Computed values

| compound | symmetry | system | theory | remark | result |
|---|---|---|---|---|---|
| In2Al2N3P | #5 | - | WC | - | atomic volume 15.0 Å³/atom |
| BaPtSe6 | #2 | - | r2SCAN | - | direction-averaged hole mass mh (harmonic mean) 0.799 m_0 |
| MgCu2SiSe4 | #31 | under +6.75% shear between [010] and [100] | r2SCAN | doubtful | ⟨ε∞⟩ 7.098; direction-averaged n(0) 2.664 |
| ordered Cd0.25Zn0.75Te | #25 | - | PET-OMat-S+D3(BJ) (machine-learned potential) | - | atomic volume 29.7 Å³/atom |